Task: estimate the r²SCAN result for Co at the Σ7 (321)[-111] symmetric tilt grain boundary in fcc Ir (substituting on the most open Ir site, one solute atom per 0.83 nm²) (remark: this method missed its lab check).
Answer: segregation energy relative to a substitutional site in bulk Ir (negative = favorable segregation) 0.02 eV